DFT results

DFT-r2SCAN gives InAuO2 (R-3m) a static εr of 9.1.
DFT-r2SCAN gives Ag2HgGeS4 (Pc) a static εr of 12.8.
DFT-r2SCAN predicts that RhSbS (P2_13) has a static εr of 22.6.
DFT-r2SCAN gives CuAuAl2O4 (P-6m2) a static εr of 10.5.
r2SCAN and r2SCAN+rVV10 gives ordered MoSe1.5S0.5 (P-6m2) a static εr of 13.0.
r2SCAN and r2SCAN+rVV10 gives Mo2TeSe3 (P3m1) a static εr of 14.4.
DFT-r2SCAN gives Cd2Sb2O7 (Imma) a static εr of 17.8.
r2SCAN+U+rVV10 and HSE06 gives CrBr2 (C2/m) a static εr of 6.0.
DFT-r2SCAN predicts that CdCuAgSiSe4 (I-4) has a static εr of 11.1.
r2SCAN and r2SCAN+rVV10 predicts that AlY3Se6 (Cmc2_1) has a static εr of 12.7.
DFT-r2SCAN gives Zn2GeF8 (C2/m) a static εr of 9.4.
r2SCAN+U and HSE06 gives Nb3FeBi6O18 (P1) a static εr of 60.1.
r2SCAN+rVV10 and HSE06 predicts that CuOHF (P2_1/c) has a static εr of 6.0.
DFT-r2SCAN gives CsNa2Be6B5O15 (C2) a static εr of 6.0.
DFT-r2SCAN predicts that ScLiS2 (R-3m) has a static εr of 19.1.
r2SCAN and r2SCAN+rVV10 predicts that SmTlTe2 (R-3m) has a static εr of 20.5.